Simulation summary

MoSSe, 2D form, under an in-plane biaxial strain of +1.5% by DFT-PBEsol => computed energy gap 1.49 eV
rutile HfO2 by RPBE => computed energy gap 4.12 eV; vs experiment: HfO2 (phase not stated): band gap = 5.68 eV (approximate value)
SnZnO2 in P4mm, at a pressure of 2 GPa by HSE06@PBE => computed energy gap 1.58 eV
K2TaVO6 in P4/mmm, at the lattice parameters of K2TaNbO6 by DFT-PBEsol (remark: doubtful: the gap is so narrow that the bands may be crossed or inverted) => computed energy gap 0.05 eV